Within SevenNet-l3i5 (machine-learned potential), HfSn$_{2}$GeO$_{8}$ [P2/m, No. 10] is found to have a volume of 11.9 Å3/atom.